| Formula | Space group | System | Functional | Result |
|---|---|---|---|---|
| wurtzite GaAs | - | - | PET-MAD-S 1.6 (machine-learned potential) | lowest ω_opt(Γ) (< 0 if imaginary) 64.20 cm-1 |
| KIn₂CSb | P4mm, tetragonal | - | PET-OMat-S (machine-learned potential) | lowest ω_opt(Γ) (< 0 if imaginary) 48.11 cm-1 |
| Mg₂ZnO₃ | P-3m1, trigonal | +3% [0001] uniaxial strain | GGA-PBE | lowest ω_opt(Γ) (< 0 if imaginary) 117.5 cm-1; mean clamped-ion dielectric constant 3.789; n_avg (long-wavelength limit, mean over directions) 1.947; birefringence Δn (n_e − n_o) 0.000 |
| Ga₂NP | P3m1, trigonal | uniaxial ε_[0001] = +2.4%, ε_⊥ = 0 | r²SCAN | lowest ω_opt(Γ) (< 0 if imaginary) 100.2 cm-1 |